According to r2SCAN+rVV10, hole self-trapping in As1 Ba1 Se3 (P2<sub>1</sub>/c, #14) (remark: no self-trapped carrier was found) has a trapping energy of 0.00 eV.

According to r²SCAN, electron self-trapping in Mg1 Na4 O6 Te1 (C2, #5) has a trapping energy of 0.48 eV, a level below conduction band of 2.06 eV, a distortion energy of 1.58 eV and a hopping barrier of 0.46 eV.

At the r²SCAN level, electron self-trapping in BaCl<sub>2</sub>·H<sub>2</sub>O (Pnma, #62) shows a trapping energy of 0.91 eV, a level below conduction band of 4.77 eV, a distortion energy of 3.86 eV and a hopping barrier of 0.81 eV.

At the r²SCAN level, hole self-trapping in orthorhombic-I hafnium dioxide (Pbca, #61) shows a trapping energy of 0.63 eV, a level above valence band of 1.72 eV, a distortion energy of 1.09 eV and a hopping barrier of 0.07 eV.

At the r²SCAN level, electron self-trapping in Hf3 O8 Ti1 (I-42m, #121) shows a trapping energy of 0.86 eV, a level below conduction band of 1.83 eV, a distortion energy of 0.97 eV and a hopping barrier of 0.39 eV.

According to r²SCAN, electron self-trapping in Ba1 O9 Si4 (P321, #150) has a trapping energy of 0.01 eV.

At the r²SCAN level, a self-trapped electron in Ba2Ge (Pnma) (remark: no self-trapped carrier was found) shows a trapping energy of 0.00 eV.

According to r²SCAN, electron self-trapping in Cu2 In2 S1 Se3 (C2, #5) (remark: no self-trapped carrier was found) has a trapping energy of 0.00 eV.

At the r2SCAN+rVV10 level, hole self-trapping in Br9 Rb1 Ti2 (P2/c, #13) shows a trapping energy of 0.25 eV, a level above valence band of 1.32 eV and a distortion energy of 1.07 eV.

At the r2SCAN+rVV10 level, hole self-trapping in Al1 Cu1 Hg2 Te4 (Pmn2<sub>1</sub>, #31) (remark: no self-trapped carrier was found) shows a trapping energy of 0.00 eV.

According to r²SCAN, electron self-trapping in Ba1 La2 O5 Pt1 (P4/mbm, #127) has a trapping energy of 0.69 eV, a level below conduction band of 1.92 eV, a distortion energy of 1.23 eV and a hopping barrier of 0.44 eV.

According to r²SCAN, a self-trapped electron in Ca3MgO4 (Cmmm) (remark: no self-trapped carrier was found) has a trapping energy of 0.00 eV.

At the r²SCAN level, hole self-trapping in Mo2 N7 Sr5 (P-1, #2) shows a trapping energy of 0.34 eV, a level above valence band of 0.76 eV and a distortion energy of 0.42 eV.

According to r²SCAN, electron self-trapping in In1 P1 S1 Zn1 (R3m, #160) (remark: no self-trapped carrier was found) has a trapping energy of 0.00 eV.

According to r²SCAN, electron self-trapping in Ca<sub>3</sub>In<sub>2</sub>Si<sub>3</sub>O<sub>12</sub> garnet (remark: no self-trapped carrier was found) has a trapping energy of 0.00 eV.

At the r²SCAN level, a self-trapped electron in AgCuS (Pnma) (remark: no self-trapped carrier was found) shows a trapping energy of 0.00 eV.

According to r²SCAN, electron self-trapping in Cu2 Ge1 Hg1 S3 Se1 (Cm, #8) (remark: no self-trapped carrier was found) has a trapping energy of 0.00 eV.

At the r2SCAN+rVV10 level, electron self-trapping in C<sub>6</sub>H<sub>7</sub>BrO<sub>3</sub> (P2<sub>1</sub>2<sub>1</sub>2<sub>1</sub>, #19) shows a trapping energy of 1.03 eV, a level below conduction band of 2.83 eV, a distortion energy of 1.80 eV and a hopping barrier of 0.85 eV.

At the r2SCAN+rVV10 level, hole self-trapping in Cd3 Mg2 Se5 (I-4m2, #119) (remark: no self-trapped carrier was found) shows a trapping energy of 0.00 eV.

According to r²SCAN, hole self-trapping in Bi3 O7 Sb1 (P-1, #2) has a trapping energy of 0.48 eV, a level above valence band of 1.18 eV, a distortion energy of 0.70 eV and a hopping barrier of 0.11 eV.

According to r²SCAN, hole self-trapping in calcite-type scandium borate has a trapping energy of 0.74 eV, a level above valence band of 2.06 eV and a distortion energy of 1.32 eV.

At the r2SCAN+rVV10 level, a self-trapped electron in InGaAs2 (I-42d) (remark: no self-trapped carrier was found) shows a trapping energy of 0.00 eV.

According to r²SCAN, electron self-trapping in MoO<sub>3</sub> (molybdic oxide) (P6<sub>3</sub>/m, #176) has a trapping energy of 0.50 eV, a level below conduction band of 1.38 eV, a distortion energy of 0.88 eV and a hopping barrier of 0.17 eV.

At the r2SCAN+rVV10 level, a self-trapped hole in Mg3HgTe4 (P-43m) (remark: no self-trapped carrier was found) shows a trapping energy of 0.00 eV.

At the r²SCAN level, a self-trapped electron in alpha-quartz-type GaAsO4 (P3121) (remark: no self-trapped carrier was found) shows a trapping energy of 0.00 eV.

According to r²SCAN, a self-trapped electron in Rb2WO4 (C2/m) has a trapping energy of 0.80 eV, a level below conduction band of 2.32 eV, a distortion energy of 1.52 eV and a hopping barrier of 0.46 eV.

According to r²SCAN, electron self-trapping in In1 Mg1 S4 Y1 (Imma, #74) (remark: no self-trapped carrier was found) has a trapping energy of 0.00 eV.

At the r²SCAN level, electron self-trapping in O8 Sc1 Se2 V1 (P2<sub>1</sub>/c, #14) shows a trapping energy of 0.82 eV, a level below conduction band of 1.71 eV and a distortion energy of 0.89 eV.

At the r²SCAN level, electron self-trapping in trigonal yttrium oxyfluoride (remark: the carrier may be free) shows a trapping energy of 0.66 eV, a level below conduction band of 1.89 eV, a distortion energy of 1.23 eV and a hopping barrier of 0.66 eV.

According to r2SCAN+rVV10, hole self-trapping in In1 Sb1 Se1 (Pm, #6) (remark: no self-trapped carrier was found) has a trapping energy of 0.00 eV.

At the r²SCAN level, hole self-trapping in kesterite CZGS (I-4, #82) (remark: no self-trapped carrier was found) shows a trapping energy of 0.00 eV.

At the r2SCAN+rVV10 level, hole self-trapping in As1 In3 Se3 (Cm, #8) shows a trapping energy of 0.15 eV, a level above valence band of 0.67 eV and a distortion energy of 0.52 eV.